First-principles data

Formula	System	Method	Remark	Result
amorphous HfO2 with 6.7 OH per nm²	reaction C3H7Cl2OSi* + H2O → C3H8Cl2OSi + OH* at a full inhibitor layer of trichloro(propyl)silane (bound by Si(nPr)Cl3 + H* → SiC3H7Cl2* + HCl; 2.5 per nm²), 1.19 nm² cell	HSE06-D3(BJ)//r²SCAN+rVV10	r2SCAN+rVV10 missed its lab check on layers' densities and losses; one patch of a glass that a learned potential made	activation barrier (from the adsorbed state) 1.03 eV; transition-state energy (relative to the separated reactants) 0.33 eV; reaction energy (from the separated reactants to the adsorbed products) 0.15 eV; reaction energy (from the separated reactants to the separated products) 1.12 eV; desorption energy of the gaseous product 0.98 eV
hydroxylated α-Al2O3(0001), with 15.3 bridging OH per nm²	reaction O-H* + SiPh(OMe)3 → O-SiPh(OMe)2* + MeOH (first ligand exchange), 1.37 nm² cell	r²SCAN+rVV10	this method missed its lab check on barriers; a higher saddle may lie on the way	activation barrier (from the adsorbed state) 1.30 eV; transition-state energy (relative to the separated reactants) 0.16 eV; reverse barrier (from the adsorbed products) 1.48 eV; overall barrier (largest rise from any state to a later one, desorption included) 1.30 eV